## InSc5N6 (R32)
PBEsol results
remark: doubtful: it includes the strain energy of another functional's geometry
formation energy: -1.8 eV/atom

## cubic copper(II) chromite
PBE results
formation energy: -1.6 eV/atom
experiment: CuCr2O4 (tetragonal, I41/amd): formation enthalpy = -1293.3 kJ/mol (298 K)

## Ag2TaNbO6 (Fm-3m, cubic)
PBEsol results
formation energy: -2.0 eV/atom

## CoNi3Si2 (Pmc21)
SevenNet-0 (machine-learned potential) results
formation energy: -0.6 eV/atom

## Ca3Er2Ni17Ge8 (Amm2, orthorhombic)
PBE results
formation energy: -0.5 eV/atom

## Pb3P2As4I4 (P3m1, trigonal)
PET-OMAD-S (machine-learned potential) results
formation energy: 0.2 eV/atom

## ordered Ge0.75Si0.25C (P3m1, trigonal)
PBEsol results
remark: doubtful: it includes the strain energy of another functional's geometry
formation energy: 0.8 eV/atom

## Mg3Si2GeP6 (P31m, trigonal)
PBEsol results
formation energy: -0.2 eV/atom

## jacutingaite (Pt2HgSe3)
optB86b-vdW results
remark: doubtful: it includes the strain energy of another functional's geometry
formation energy: -0.3 eV/atom

## 4H-zinc(II) sulfide, P63mc (form 2) before relaxation
PBE results
formation energy: -0.8 eV/atom
experiment: ZnS (phase not stated): formation enthalpy = -206 kJ/mol (298 K)

## YNbO4 (yttrium orthoniobate) (P2/c, monoclinic)
MACE-MPA-0 (machine-learned potential) results
formation energy: -3.3 eV/atom

## AgPd6AuSn4 (P-3m1, trigonal)
PBE results
formation energy: -0.4 eV/atom

## SrZrGa2Pb2 (Amm2, orthorhombic)
PBE results
formation energy: -0.2 eV/atom

## TiIn (Pm-3m, cubic)
PBEsol results
remark: doubtful: it includes the strain energy of another functional's geometry
formation energy: 0.0 eV/atom

## CrGa4 (Immm, orthorhombic)
PET-OMat-S (machine-learned potential) results
remark: not the ground state
formation energy: 0.1 eV/atom

## Cs2AgYBr6 (P4/mmm, tetragonal)
PET-OMat-S (machine-learned potential) results
formation energy: -1.7 eV/atom

## Sn3N4 (I-43d)
PBE results
formation energy: 0.4 eV/atom

## Au4AlGa3O8 (P-3m1, trigonal)
PBE results
formation energy: -1.3 eV/atom

## SiO2 (silicon dioxide) (I41/amd, tetragonal)
LDA results
formation energy: -3.1 eV/atom
experiment: SiO2 (cristobalite): formation enthalpy = -909.5 kJ/mol (298 K)

## V6Ag6Zn (R-3m)
PBE results
formation energy: 0.5 eV/atom

## LaScTaNbO8 (P2, monoclinic)
MS2 results
remark: doubtful: it includes the strain energy of another functional's geometry
formation energy: -3.3 eV/atom

## CuInO2 (copper indium oxide) (P3m1, trigonal)
MACE-MPA-0 (machine-learned potential) results
formation energy: -1.0 eV/atom

## Li4Au2GaPb (R3m, rhombohedral)
PBEsol+D3(BJ) results
remark: doubtful: it includes the strain energy of another functional's geometry
formation energy: -0.5 eV/atom

## Ba2ScNbO6 (Amm2)
r2SCAN results
formation energy: -3.4 eV/atom

## WMoSSe3 (P3m1, trigonal)
LDA results
formation energy: -0.8 eV/atom

## KBaHfNbO6 (F-43m, cubic)
LDA results
remark: doubtful: it includes the strain energy of another functional's geometry
formation energy: -3.3 eV/atom

## Al4N3As (Pmm2, orthorhombic)
PET-OMAD-S (machine-learned potential) results
formation energy: -1.0 eV/atom

## CaCo10Ga3C (Fmm2, orthorhombic)
PBE results
formation energy: -0.1 eV/atom

## VCoNiSi6 (I4mm, tetragonal)
PBE results
formation energy: -0.3 eV/atom

## SiC (carborundum) (P-6m2, hexagonal)
PET-OMat-S (machine-learned potential) results
formation energy: 1.1 eV/atom
experiment: SiC (phase not stated): formation enthalpy = -65.3 kJ/mol, or -0.338 eV/atom (298 K, marked uncertain)

## Hf3Co3GeSi2 (P-6, hexagonal)
WC results
remark: doubtful: it includes the strain energy of another functional's geometry
formation energy: -0.8 eV/atom

## K2TaNbO6 (R3m)
PBEsol results
formation energy: -2.6 eV/atom